DFT results

Re at the Σ3 (110) twist grain boundary in bcc Mo (one solute atom per 0.84 nm²) was studied in RPBE (remark: the same calculation in r2SCAN missed its lab check), where its segregation energy at the most stable site, relative to a substitutional site in bulk Mo (negative = favorable segregation) equals -0.15 eV.